| formula | case | method | remark | isotropic ¹⁷O hyperfine coupling [MHz] | principal ¹⁷O hyperfine value (smallest in size) [MHz] | principal ¹⁷O hyperfine value (middle in size) [MHz] | principal ¹⁷O hyperfine value (largest in size) [MHz] |
|---|---|---|---|---|---|---|---|
| amorphous InGaZnO4 | O atom (neighbours Ga at 2.04 Å (which has 5 O), In at 2.12 Å (6 O), In at 2.13 Å (5 O), In at 2.49 Å (5 O); 2.61 Å from the defect) at an O vacancy (charge +1; the missing O was bonded to 3 In and 1 Zn; nearest metals In at 2.1 Å, In at 2.3 Å, In at 2.4 Å, Zn at 2.4 Å and Zn at 3.0 Å) | LAK on r2SCAN geometries | not checked against measurements; a learned potential made the glass; it may ionize in a larger cell; this form is never the stable one in HSE06 | -90.0 | -83.0 | -83.0 | -103 |